| formula | symmetry | case | functional | longest Hg bond length in the first coordination shell [Å] | change in cell volume [%] |
|---|---|---|---|---|---|
| ordered Hg0.25Zn0.75S | #8 | at 1.5 GPa | HSE06 | 2.511 | -2.041 |